Calculated properties

HSE run on MnFe3PtPd (space group Pmm2) finished: calculated bandgap = 0.00 eV
AM05 run on hexagonal InPtZr (space group P-62m, hexagonal) finished: calculated bandgap = 0.00 eV
MS2 run on monoclinic HOScSe (space group P21/m, monoclinic) finished: calculated bandgap = 1.66 eV
HSE run on CoB (space group I41/amd) finished: calculated bandgap = 0.00 eV; vs measured: CoB (Pnma): band gap 0 eV (a metal, no gap)
rMS-RPBEl run on trigonal CGe13Si2 (space group P3m1, trigonal) finished: calculated bandgap = 0.00 eV
LDA run on MgCd2Sn3O6 (space group P4mm) finished: calculated bandgap = 0.19 eV
HSE12 run on monoclinic In3La2S6Y (space group C2/m, monoclinic) finished: calculated bandgap = 2.16 eV
PBEsol+SOC run on tetragonal AsCa2H (space group P4/nmm, tetragonal), lattice parameters set to Ca2SbH values finished: calculated bandgap = 0.71 eV
DSH run on rhombohedral KNbO3, +1.5% [11-20]/[1-100] shear strain finished: calculated bandgap = 4.87 eV
PBEsol+DMFT run on monoclinic B8FeMn (space group P2/m, monoclinic) finished: calculated bandgap = 0.00 eV
GGA-PBEsol run on tetragonal ordered In2.5Ga0.5Te4 (space group I-4, tetragonal), +3% [001] uniaxial strain, lateral dimensions fixed finished: calculated bandgap = 0.00 eV
BEEF-vdW run on orthorhombic ordered Cd0.4Mg0.6S0.6Se0.4 (space group Imm2, orthorhombic) finished: calculated bandgap = 1.96 eV